Relaxed structures from a DFT study of Co on Al's site at the threading edge (a-type) dislocation in AlN (P63mc)

They can include metastable forms and reference structures, such as a clean host or a free molecule. Learned potentials proposed many of the starting structures, and made any amorphous part.

The defect in the dipole's cell (Al339CoN340, net moment 4 μB), relaxed in r2SCAN:
680
Lattice="26.4386 0 -0.0002 1.6211 26.9622 -0.0001 0 0 9.9566" pbc="T T T"
Al 18.096 19.386 0
Co 19.822 22.099 0.059
N 9.002 9.064 1.821
N 22.244 16.193 1.836
N 23.634 18.93 1.825
N 19.931 22.026 1.846
N 22.152 0.145 1.901
N 18.881 0.203 1.902
N 25.448 0.233 1.899
N 2.337 0.406 1.897
N 15.548 0.404 1.899
N 5.66 0.586 1.898
N 12.234 0.594 1.9
N 8.95 0.675 1.9
N 20.544 2.824 1.896
N 23.775 2.82 1.896
N 0.606 2.915 1.896
N 17.295 2.92 1.899
N 3.922 3.085 1.898
N 13.986 3.108 1.899
N 7.282 3.3 1.901
N 10.633 3.319 1.902
N 18.992 5.531 1.894
N 22.171 5.477 1.891
N 25.356 5.506 1.892
N 2.14 5.623 1.897
N 15.785 5.664 1.9
N 5.433 5.839 1.905
N 12.497 5.892 1.907
N 8.985 6.253 1.932
N 20.66 8.195 1.884
N 23.723 8.171 1.883
N 26.78 8.25 1.883
N 17.623 8.312 1.885
N 3.347 8.433 1.88
N 14.644 8.506 1.882
N 6.232 8.722 1.858
N 11.779 8.785 1.856
N 22.207 10.877 1.874
N 25.197 10.909 1.873
N 19.231 10.982 1.878
N 1.708 11.086 1.876
N 16.303 11.191 1.881
N 4.612 11.344 1.872
N 13.398 11.413 1.873
N 7.503 11.611 1.858
N 10.498 11.634 1.858
N 20.747 13.626 1.867
N 23.702 13.56 1.861
N 26.624 13.734 1.87
N 17.854 13.888 1.881
N 3.086 13.995 1.875
N 14.931 14.08 1.878
N 6.008 14.222 1.871
N 9.001 14.311 1.869
N 11.998 14.259 1.872
N 25.127 16.351 1.856
N 19.409 16.587 1.882
N 1.561 16.651 1.875
N 16.466 16.757 1.88
N 4.496 16.862 1.876
N 13.512 16.913 1.879
N 7.49 16.977 1.876
N 10.509 16.993 1.877
N 21.075 19.272 1.884
N 26.39 19.293 1.869
N 18.084 19.414 1.881
N 2.893 19.495 1.877
N 5.918 19.622 1.88
N 15.094 19.564 1.884
N 8.983 19.678 1.882
N 12.051 19.657 1.883
N 24.047 21.759 1.901
N 27.377 22.025 1.892
N 4.17 22.2 1.89
N 16.836 22.162 1.893
N 7.363 22.307 1.889
N 10.532 22.337 1.889
N 13.686 22.287 1.89
N 22.113 24.412 1.911
N 25.476 24.497 1.904
N 2.387 24.7 1.896
N 18.716 24.68 1.904
N 5.684 24.87 1.894
N 15.418 24.858 1.896
N 8.939 24.971 1.895
N 12.17 24.968 1.895
Al 22.247 17.909 2.446
Al 22.716 20.441 2.449
Al 18.905 2.017 2.475
Al 22.156 1.958 2.475
Al 25.426 2.035 2.475
Al 2.295 2.198 2.476
Al 15.603 2.201 2.476
Al 5.631 2.387 2.477
Al 12.276 2.4 2.476
Al 8.959 2.489 2.476
Al 20.57 4.625 2.477
Al 23.767 4.62 2.477
Al 0.552 4.708 2.478
Al 17.362 4.721 2.478
Al 3.823 4.872 2.481
Al 14.098 4.9 2.481
Al 7.173 5.085 2.504
Al 10.734 5.116 2.497
Al 19.104 7.329 2.481
Al 22.185 7.273 2.479
Al 25.277 7.301 2.48
Al 1.911 7.414 2.483
Al 16.057 7.46 2.483
Al 4.918 7.605 2.485
Al 13.078 7.656 2.485
Al 7.761 7.915 2.489
Al 10.272 7.958 2.496
Al 20.691 9.986 2.479
Al 23.711 9.96 2.478
Al 26.722 10.041 2.479
Al 17.705 10.11 2.481
Al 3.243 10.23 2.478
Al 14.771 10.309 2.479
Al 6.146 10.501 2.474
Al 11.873 10.557 2.475
Al 9.006 10.762 2.473
Al 22.209 12.654 2.475
Al 25.205 12.687 2.475
Al 19.235 12.769 2.478
Al 1.708 12.878 2.475
Al 16.33 12.996 2.478
Al 4.614 13.133 2.475
Al 13.411 13.199 2.477
Al 7.525 13.362 2.478
Al 10.489 13.384 2.478
Al 23.722 15.315 2.469
Al 20.732 15.394 2.475
Al 26.642 15.514 2.472
Al 17.877 15.696 2.476
Al 3.091 15.788 2.475
Al 14.944 15.872 2.479
Al 6.021 15.996 2.478
Al 11.991 16.032 2.479
Al 9.003 16.08 2.478
Al 25.101 18.112 2.464
Al 1.487 18.445 2.474
Al 19.526 18.414 2.471
Al 16.546 18.547 2.48
Al 4.44 18.646 2.476
Al 13.547 18.698 2.477
Al 7.464 18.757 2.476
Al 10.512 18.773 2.477
Al 25.844 21.024 2.457
Al 18.355 21.179 2.455
Al 2.616 21.264 2.467
Al 15.224 21.349 2.472
Al 5.798 21.403 2.472
Al 12.095 21.443 2.475
Al 8.955 21.462 2.474
Al 23.834 23.57 2.468
Al 20.347 23.746 2.455
Al 27.21 23.804 2.47
Al 17.015 23.947 2.468
Al 4.077 23.983 2.471
Al 7.333 24.096 2.473
Al 10.551 24.128 2.474
Al 13.765 24.077 2.473
Al 22.131 26.259 2.471
Al 25.438 26.31 2.472
Al 2.332 26.49 2.474
Al 18.79 26.47 2.471
Al 5.653 26.663 2.473
Al 15.473 26.654 2.473
Al 8.94 26.77 2.474
Al 12.196 26.768 2.474
N 7.727 7.832 4.343
N 10.301 7.858 4.345
N 9.009 10.732 4.33
N 23.73 15.289 4.343
N 22.237 17.855 4.307
N 25.092 18.096 4.332
N 18.903 2.038 4.387
N 22.156 1.976 4.387
N 25.428 2.06 4.385
N 2.298 2.228 4.386
N 15.602 2.227 4.387
N 5.638 2.416 4.391
N 12.274 2.424 4.392
N 8.96 2.511 4.392
N 20.571 4.636 4.382
N 23.767 4.633 4.381
N 0.549 4.726 4.382
N 17.365 4.734 4.384
N 3.821 4.894 4.386
N 14.104 4.919 4.388
N 7.196 5.123 4.394
N 10.726 5.142 4.395
N 19.109 7.325 4.373
N 22.186 7.273 4.373
N 25.273 7.301 4.372
N 1.899 7.408 4.37
N 16.073 7.447 4.372
N 4.889 7.583 4.364
N 13.112 7.628 4.365
N 20.688 9.975 4.367
N 23.713 9.952 4.366
N 26.729 10.028 4.366
N 17.698 10.091 4.369
N 3.251 10.211 4.366
N 14.767 10.286 4.368
N 6.152 10.474 4.356
N 11.871 10.526 4.355
N 22.206 12.639 4.359
N 19.218 12.745 4.364
N 25.218 12.669 4.358
N 1.725 12.858 4.363
N 16.316 12.972 4.369
N 4.631 13.111 4.363
N 13.4 13.178 4.365
N 7.536 13.342 4.353
N 10.483 13.364 4.354
N 20.712 15.361 4.352
N 26.654 15.497 4.356
N 17.864 15.67 4.369
N 3.104 15.768 4.365
N 14.935 15.855 4.37
N 6.031 15.981 4.363
N 11.985 16.019 4.365
N 9.004 16.068 4.362
N 1.479 18.427 4.364
N 19.511 18.374 4.366
N 16.553 18.54 4.374
N 4.438 18.637 4.369
N 13.548 18.69 4.373
N 7.464 18.753 4.37
N 10.511 18.769 4.371
N 22.648 20.528 4.376
N 25.816 21.034 4.389
N 18.388 21.192 4.365
N 2.603 21.272 4.383
N 5.793 21.411 4.38
N 12.1 21.448 4.379
N 15.238 21.351 4.38
N 8.955 21.469 4.378
N 23.825 23.596 4.397
N 20.35 23.756 4.371
N 27.205 23.829 4.387
N 4.076 24.006 4.384
N 17.021 23.966 4.387
N 7.334 24.114 4.383
N 10.554 24.143 4.383
N 13.769 24.091 4.384
N 22.125 26.276 4.393
N 25.438 26.337 4.389
N 2.334 26.521 4.386
N 18.791 26.501 4.385
N 5.657 26.691 4.387
N 15.472 26.679 4.388
N 8.943 26.792 4.387
N 12.196 26.788 4.387
Al 5.423 5.849 4.942
Al 12.513 5.899 4.939
Al 8.993 6.31 4.863
Al 9.004 9.005 4.943
Al 23.584 18.91 4.945
Al 18.878 0.234 4.965
Al 22.153 0.169 4.963
Al 25.452 0.263 4.963
Al 2.34 0.437 4.963
Al 15.545 0.435 4.966
Al 5.662 0.612 4.962
Al 12.233 0.617 4.963
Al 8.95 0.694 4.962
Al 20.544 2.844 4.963
Al 23.778 2.841 4.963
Al 0.607 2.94 4.962
Al 17.294 2.944 4.962
Al 3.922 3.113 4.96
Al 13.987 3.133 4.961
Al 7.284 3.329 4.954
Al 10.633 3.343 4.955
Al 18.997 5.54 4.962
Al 22.172 5.488 4.963
Al 25.353 5.518 4.962
Al 2.132 5.636 4.958
Al 15.796 5.673 4.957
Al 20.661 8.192 4.966
Al 23.723 8.171 4.965
Al 26.779 8.246 4.965
Al 17.626 8.302 4.966
Al 3.342 8.421 4.965
Al 14.651 8.488 4.966
Al 6.236 8.69 4.957
Al 11.775 8.746 4.957
Al 22.206 10.867 4.967
Al 25.204 10.899 4.967
Al 19.223 10.965 4.968
Al 1.719 11.07 4.965
Al 16.294 11.169 4.966
Al 4.626 11.322 4.963
Al 13.388 11.389 4.965
Al 7.517 11.582 4.962
Al 10.489 11.605 4.963
Al 23.708 13.543 4.966
Al 20.736 13.605 4.968
Al 26.638 13.718 4.964
Al 17.84 13.862 4.965
Al 3.103 13.973 4.964
Al 14.918 14.058 4.967
Al 6.024 14.201 4.965
Al 11.987 14.239 4.967
Al 9.003 14.295 4.964
Al 22.241 16.168 4.959
Al 25.127 16.337 4.961
Al 19.401 16.548 4.964
Al 1.569 16.63 4.964
Al 16.461 16.738 4.971
Al 4.504 16.845 4.967
Al 13.505 16.898 4.97
Al 7.493 16.966 4.967
Al 10.507 16.982 4.968
Al 21.105 19.136 4.989
Al 26.358 19.268 4.968
Al 18.108 19.398 4.98
Al 2.877 19.482 4.97
Al 5.912 19.618 4.969
Al 15.099 19.553 4.974
Al 8.981 19.676 4.968
Al 12.052 19.652 4.97
Al 24.03 21.766 4.961
Al 27.364 22.036 4.964
Al 4.164 22.212 4.966
Al 16.84 22.174 4.973
Al 7.362 22.318 4.966
Al 10.534 22.345 4.967
Al 13.692 22.293 4.969
Al 22.123 24.445 4.966
Al 25.479 24.526 4.964
Al 2.387 24.727 4.965
Al 18.701 24.725 4.974
Al 5.685 24.893 4.965
Al 15.416 24.88 4.967
Al 8.94 24.988 4.964
Al 12.171 24.983 4.965
Al 19.855 22.115 5.069
N 6.232 8.722 6.836
N 11.779 8.785 6.835
N 9.002 9.064 6.8
N 7.503 11.611 6.836
N 10.497 11.634 6.836
N 20.747 13.625 6.845
N 23.702 13.559 6.84
N 26.624 13.735 6.848
N 6.008 14.222 6.849
N 9.001 14.311 6.848
N 22.246 16.19 6.815
N 25.127 16.353 6.834
N 23.631 18.936 6.801
N 26.39 19.294 6.848
N 19.972 22.008 6.844
N 22.151 0.144 6.878
N 18.88 0.204 6.882
N 25.447 0.233 6.877
N 2.337 0.406 6.875
N 15.549 0.406 6.878
N 5.66 0.586 6.876
N 12.234 0.594 6.878
N 8.95 0.675 6.878
N 20.544 2.825 6.874
N 23.775 2.82 6.874
N 0.606 2.914 6.875
N 17.295 2.921 6.877
N 3.922 3.085 6.876
N 13.986 3.109 6.878
N 7.282 3.3 6.879
N 10.633 3.319 6.88
N 18.992 5.531 6.872
N 22.17 5.477 6.87
N 25.356 5.506 6.871
N 2.14 5.623 6.875
N 15.785 5.664 6.878
N 5.433 5.839 6.883
N 12.496 5.892 6.886
N 8.985 6.253 6.91
N 20.66 8.195 6.862
N 23.723 8.171 6.861
N 26.78 8.25 6.861
N 17.623 8.311 6.863
N 3.347 8.433 6.858
N 14.643 8.506 6.86
N 22.207 10.877 6.852
N 25.197 10.909 6.852
N 19.231 10.981 6.856
N 1.708 11.086 6.854
N 16.302 11.191 6.859
N 4.612 11.344 6.85
N 13.398 11.413 6.851
N 17.853 13.887 6.86
N 3.086 13.995 6.854
N 14.931 14.081 6.856
N 11.998 14.259 6.85
N 19.405 16.581 6.861
N 1.562 16.651 6.853
N 16.466 16.759 6.858
N 4.496 16.862 6.854
N 13.512 16.914 6.857
N 7.49 16.977 6.854
N 10.509 16.993 6.855
N 21.074 19.233 6.86
N 18.09 19.419 6.856
N 2.893 19.495 6.855
N 5.918 19.622 6.859
N 15.095 19.564 6.863
N 8.983 19.678 6.86
N 12.052 19.657 6.861
N 24.045 21.761 6.879
N 27.376 22.024 6.87
N 4.17 22.2 6.868
N 16.845 22.16 6.864
N 7.364 22.307 6.867
N 10.533 22.337 6.867
N 13.69 22.286 6.868
N 22.115 24.412 6.885
N 25.476 24.498 6.882
N 2.387 24.7 6.874
N 18.714 24.684 6.877
N 5.684 24.87 6.872
N 15.418 24.858 6.874
N 8.939 24.971 6.873
N 12.171 24.967 6.873
Al 23.723 15.314 7.448
Al 22.252 17.904 7.436
Al 25.098 18.116 7.44
Al 22.694 20.45 7.429
Al 25.841 21.024 7.436
Al 18.401 21.195 7.431
Al 2.615 21.264 7.445
Al 5.798 21.403 7.45
Al 23.831 23.571 7.447
Al 20.346 23.703 7.446
Al 27.21 23.804 7.448
Al 17.017 23.945 7.446
Al 4.077 23.983 7.45
Al 18.905 2.017 7.455
Al 22.156 1.957 7.453
Al 25.426 2.035 7.454
Al 2.295 2.198 7.455
Al 15.603 2.201 7.456
Al 5.631 2.387 7.455
Al 12.277 2.4 7.455
Al 8.959 2.488 7.455
Al 20.57 4.625 7.456
Al 23.767 4.619 7.455
Al 0.552 4.708 7.457
Al 17.362 4.721 7.457
Al 3.823 4.872 7.459
Al 14.098 4.9 7.459
Al 7.173 5.085 7.482
Al 10.734 5.116 7.475
Al 19.104 7.329 7.459
Al 22.185 7.273 7.458
Al 25.277 7.301 7.458
Al 1.911 7.414 7.461
Al 16.057 7.46 7.462
Al 4.918 7.605 7.464
Al 13.078 7.656 7.463
Al 7.761 7.915 7.467
Al 10.272 7.958 7.474
Al 20.691 9.986 7.458
Al 23.711 9.96 7.456
Al 26.722 10.041 7.457
Al 17.704 10.11 7.459
Al 3.243 10.23 7.456
Al 14.771 10.309 7.457
Al 6.146 10.501 7.452
Al 11.873 10.557 7.454
Al 9.006 10.762 7.451
Al 22.209 12.654 7.453
Al 25.206 12.686 7.453
Al 19.235 12.768 7.457
Al 1.708 12.878 7.454
Al 16.329 12.996 7.456
Al 4.614 13.133 7.453
Al 13.411 13.2 7.455
Al 7.525 13.362 7.456
Al 10.489 13.384 7.457
Al 20.732 15.393 7.453
Al 26.642 15.515 7.45
Al 17.875 15.694 7.456
Al 3.091 15.789 7.454
Al 14.944 15.873 7.456
Al 6.021 15.996 7.456
Al 11.992 16.033 7.457
Al 9.003 16.08 7.457
Al 1.486 18.445 7.453
Al 19.522 18.407 7.457
Al 4.44 18.647 7.454
Al 16.551 18.552 7.457
Al 13.549 18.698 7.456
Al 7.464 18.757 7.455
Al 10.512 18.773 7.455
Al 15.233 21.35 7.452
Al 12.097 21.443 7.452
Al 8.956 21.462 7.452
Al 7.333 24.095 7.451
Al 10.552 24.128 7.452
Al 13.766 24.076 7.451
Al 22.128 26.254 7.451
Al 25.437 26.31 7.45
Al 2.331 26.49 7.452
Al 18.791 26.466 7.457
Al 5.653 26.663 7.452
Al 15.474 26.654 7.452
Al 8.94 26.77 7.452
Al 12.196 26.767 7.452
N 1.899 7.408 9.348
N 16.073 7.447 9.35
N 4.889 7.583 9.342
N 13.112 7.627 9.343
N 7.727 7.832 9.322
N 10.301 7.858 9.323
N 20.688 9.975 9.346
N 23.713 9.952 9.344
N 26.729 10.029 9.344
N 17.698 10.091 9.347
N 3.251 10.211 9.344
N 14.767 10.286 9.347
N 6.152 10.473 9.334
N 11.871 10.526 9.334
N 9.009 10.732 9.308
N 22.206 12.639 9.338
N 19.218 12.745 9.342
N 25.217 12.67 9.337
N 1.725 12.858 9.341
N 16.317 12.972 9.348
N 4.631 13.111 9.341
N 13.399 13.177 9.343
N 7.536 13.342 9.331
N 10.483 13.363 9.332
N 23.728 15.292 9.321
N 20.711 15.361 9.33
N 26.655 15.495 9.334
N 17.866 15.672 9.349
N 3.104 15.768 9.343
N 14.933 15.852 9.347
N 6.031 15.981 9.341
N 11.984 16.018 9.343
N 9.004 16.068 9.341
N 22.224 17.864 9.297
N 25.095 18.092 9.309
N 1.481 18.426 9.342
N 4.439 18.637 9.347
N 7.463 18.753 9.348
N 10.51 18.769 9.349
N 18.313 21.161 9.337
N 18.902 2.035 9.367
N 22.158 1.978 9.365
N 25.429 2.06 9.364
N 2.298 2.228 9.364
N 15.602 2.226 9.366
N 5.637 2.416 9.369
N 12.274 2.424 9.37
N 8.96 2.511 9.37
N 20.571 4.636 9.36
N 23.768 4.633 9.359
N 0.55 4.726 9.36
N 17.365 4.734 9.362
N 3.821 4.894 9.364
N 14.104 4.918 9.366
N 7.196 5.123 9.372
N 10.726 5.142 9.373
N 19.109 7.325 9.351
N 22.186 7.273 9.351
N 25.273 7.301 9.35
N 19.513 18.382 9.351
N 16.544 18.53 9.352
N 13.545 18.69 9.351
N 22.686 20.511 9.35
N 25.824 21.035 9.368
N 2.605 21.272 9.361
N 5.794 21.412 9.358
N 12.096 21.448 9.357
N 15.225 21.353 9.36
N 8.954 21.469 9.356
N 23.831 23.595 9.377
N 20.371 23.818 9.357
N 27.207 23.83 9.365
N 4.077 24.006 9.363
N 17.014 23.966 9.365
N 7.334 24.114 9.361
N 10.553 24.143 9.361
N 13.766 24.092 9.363
N 22.134 26.282 9.373
N 25.44 26.337 9.368
N 2.334 26.521 9.364
N 18.786 26.493 9.371
N 5.657 26.692 9.365
N 15.471 26.679 9.366
N 8.943 26.792 9.365
N 12.196 26.789 9.365
Al 8.993 6.31 9.841
Al 18.877 0.226 9.939
Al 22.157 0.172 9.94
Al 25.452 0.263 9.941
Al 2.34 0.437 9.942
Al 15.546 0.431 9.943
Al 5.662 0.612 9.941
Al 12.232 0.617 9.941
Al 8.95 0.695 9.94
Al 20.544 2.842 9.941
Al 23.778 2.842 9.941
Al 0.607 2.941 9.94
Al 17.294 2.942 9.94
Al 3.922 3.113 9.939
Al 13.987 3.132 9.939
Al 7.283 3.329 9.933
Al 10.633 3.343 9.933
Al 18.997 5.54 9.94
Al 22.172 5.487 9.941
Al 25.354 5.519 9.94
Al 2.132 5.637 9.936
Al 15.796 5.673 9.935
Al 5.423 5.849 9.92
Al 12.513 5.898 9.918
Al 20.661 8.192 9.944
Al 23.723 8.171 9.944
Al 26.779 8.246 9.944
Al 17.626 8.302 9.945
Al 3.342 8.421 9.944
Al 14.651 8.488 9.944
Al 6.236 8.69 9.935
Al 11.775 8.746 9.935
Al 9.004 9.005 9.921
Al 22.206 10.868 9.945
Al 25.203 10.899 9.945
Al 19.223 10.966 9.946
Al 1.719 11.07 9.944
Al 16.294 11.169 9.944
Al 4.626 11.322 9.941
Al 13.387 11.388 9.943
Al 7.517 11.582 9.94
Al 10.489 11.605 9.941
Al 23.707 13.545 9.944
Al 20.736 13.606 9.946
Al 26.638 13.718 9.942
Al 17.842 13.864 9.943
Al 3.103 13.973 9.942
Al 14.918 14.057 9.946
Al 6.024 14.201 9.943
Al 11.987 14.239 9.945
Al 9.003 14.295 9.943
Al 22.238 16.174 9.937
Al 25.128 16.336 9.938
Al 1.569 16.629 9.942
Al 19.405 16.556 9.94
Al 16.459 16.734 9.948
Al 4.504 16.845 9.945
Al 13.504 16.897 9.948
Al 7.493 16.966 9.945
Al 10.506 16.982 9.946
Al 23.586 18.906 9.919
Al 21.108 19.202 9.95
Al 26.358 19.268 9.944
Al 2.878 19.482 9.948
Al 5.912 19.618 9.947
Al 15.096 19.554 9.949
Al 8.981 19.676 9.947
Al 12.05 19.653 9.947
Al 24.034 21.759 9.932
Al 27.367 22.036 9.942
Al 4.165 22.213 9.944
Al 16.831 22.176 9.95
Al 7.361 22.318 9.945
Al 10.532 22.345 9.945
Al 13.687 22.294 9.946
Al 22.13 24.447 9.941
Al 25.48 24.526 9.941
Al 2.387 24.728 9.943
Al 18.713 24.696 9.947
Al 5.685 24.894 9.943
Al 15.416 24.88 9.943
Al 8.94 24.989 9.943
Al 12.17 24.984 9.943
